First-principles data

formula  system  functional  remark  desorption energy of the etch product [eV]
fluorinated (-111) surface of monoclinic ZrO2 with 18.0 F atoms per nm²  reaction Zr(HCOO)* + 3 F* → Zr vacancy + ZrF3(HCOO)(g) at a top Zr atom (originally bonded to 6 F; already out on the surface, 6.4 Å from its lattice site), in a rebuilt form of the surface, 1.33 nm² cell  r2SCAN+rVV10  not checked against measurements; includes a rearrangement of the surface; the surface has many rebuilt forms, and lower ones may exist; the surface is metastable, as it has a lower form  3.20
HfF4 surface with (100) orientation  reaction Hf(OiPr)3* + F* → Hf vacancy + HfF(OiPr)3(g) at a top Hf atom (originally bonded to 6 F), 1.52 nm² cell  RPBE//r2SCAN+rVV10  not checked against measurements; a state may be metastable  -0.41
ScF3(100) at its fivefold site  reaction Sc(OH)3* → Sc vacancy + Sc(OH)3(g) at a top Sc atom (originally bonded to 5 F), 1.62 nm² cell  RPBE//r2SCAN+rVV10  not checked against measurements; includes a rearrangement of the surface; the vacancy's form may be peculiar to r2SCAN+rVV10  4.63
α-AlF3(01-12) with one added AlF3 unit  reaction Al(CH3COO)3* → Al(CH3COO)3(g) at the added Al atom (originally bonded to 5 F), 1.92 nm² cell  ωB97M-V//r2SCAN+rVV10  not checked against measurements; a state is an ion pair, not a neutral adsorbed molecule; a state may be metastable  4.25
CuCl2 surface with (001) orientation  reaction Cu(OH)2* → Cu vacancy + Cu(OH)2(g) at a top Cu atom (originally bonded to 4 Cl), 1.67 nm² cell  r2SCAN+rVV10  not checked against measurements; a lower magnetic state may exist; a structure isn't fully relaxed  4.18
amorphous ZrF4  reaction Zr(py)* + 4 F* → Zr vacancy + ZrF4(py)(g) (py = pyridine) at a top Zr atom (originally bonded to 6 F), 1.39 nm² cell  ωB97M-V//r2SCAN+rVV10  not checked against measurements; one site of one small amorphous model  3.45
α-PdCl2 (110)  reaction PdH* + Cl* → Pd vacancy + PdHCl(g) at a top Pd atom (originally bonded to 4 Cl), 1.55 nm² cell  r2SCAN+rVV10  not checked against measurements  4.50